r²SCAN+rVV10 run on clean Mo(110), reaction WF4* → WF3* + F* (further dissociation; following WF6 → WF5* + F* and then WF5* → WF4* + F*; the grafted W is bonded to four Mo of the surface), periodic surface cell, 1.12 nm² (remark: not checked against measurements) finished: reaction energy (negative = exothermic) = 0.21 eV, E_rxn to the product, at the best site located = -0.15 eV
rev-vdW-DF2 run on reaction RuCp2* + H* → Ru(Cp)* + CpH* on Ru(10-11) (remark: this method puts whole depositions too far uphill) finished: ΔEr (each adsorbed species calculated separately) = -2.39 eV